Simulation summary

We ran PBEsol on the band of the O-H stretch of OH bonded to Si (one mode per cell) at the reacting site before the step O-SiMe3* + ZrCl4 → O-ZrCl3* + SiMe3Cl (earlier: SiMe3(NMe2) binds at O-H and loses NMe2 as HNMe2) on α-cristobalite SiO2(101) with 4.9 single silanols per nm² (1.6 nm² cell) (remark: not checked against measurements) and found that its absolute IR intensity A per cell (E-field perpendicular to the surface) is 32 km/mol.